* InGa2Al4N7 [R3m], neutral missing Al atom (site 4 of 4), 42-site supercell: r²SCAN+D3(BJ)-ATM (remark: doubtful: the moment doesn't fit the electron count, so bands are partly filled on this k-mesh) net spin moment of the cell 2.75 μB, largest spin moment on one atom 0.650 μB
* Li4NbFe3O12 [P2], Mn substituting for Fe (site 2 of 3), sublattice concentration 1/6: r²SCAN+rVV10 (remark: not the ground state) net spin moment of the cell 19 μB, largest spin moment on one atom 2.563 μB
* BaNiO3 [P6_3mc], Hf substituting for Ba, sublattice concentration 1/6: TASK net spin moment of the cell 1.979 μB, largest spin moment on one atom 0.625 μB
* Ti4SnTe8 [R-3m], neutral N interstitial, 26-atom cell: r²SCAN+D3(BJ) (remark: doubtful: the moment doesn't fit the electron count, so bands are partly filled on this k-mesh) net spin moment of the cell 0.777 μB, largest spin moment on one atom 0.569 μB
* Cs3Au2I [P4/mmm], neutral Au vacancy, 24-atom cell: DFT (r2SCAN) (remark: doubtful: the moment doesn't fit the electron count, so bands are partly filled on this k-mesh) net spin moment of the cell 0.833 μB, largest spin moment on one atom 0.009 μB
* Ca2AlBiO6 [P2_1/c], Sn substituting for Bi, sublattice concentration 1/4: DFT (r2SCAN) net spin moment of the cell 1 μB, largest spin moment on one atom 0.147 μB
* antifluorite Mg2Ge [Fm-3m], Ir substituting for Mg, 1 in 32: r²SCAN+rVV10 (remark: doubtful: the moment doesn't fit the electron count, so bands are partly filled on this k-mesh) net spin moment of the cell 1.897 μB, largest spin moment on one atom 0.742 μB
* KCr3S5 [C2/m], neutral missing Cr atom (site 4 of 4), 36-site supercell: DFT (PBEsol) (remark: not the ground state) net spin moment of the cell 30 μB, largest spin moment on one atom 2.701 μB